Computed values

With HSEsol, we obtain for monoclinic PdPtS₂(1 0 0) surface (#10) (thickness t = 15.3 Å) (remark: doubtful: the step to a band edge, which was taken from another method's bands, may not hold here) a computed energy band gap of 1.14 eV.

Calculations on an isolated sheet of orthorhombic ordered W₀.₅Mo₀.₅O₃ (#31) (layer number N = 1) with GGA-PBE yield a computed minimum direct energy gap of 2.162 eV.

Calculations on half-Heusler DyNiSb(1 1 0) surface (thickness t = 4.4 Å) with GGA-PBEsol yield a surface energy γ of 1.19 J/m2.

Calculations on orthorhombic Hf₂SnSiO₈ (#25) with vdW-DF-cx (remark: doubtful) yield a hole effective mass mh* harmonically averaged over directions of 2.286 mₑ.